First-principles data

With PBEsol, we obtain for a neutral Y vacancy (site 3 of 3) in Y5S7 (C2/m) (36-atom cell, S-rich) a formation energy E_f of -0.98 eV.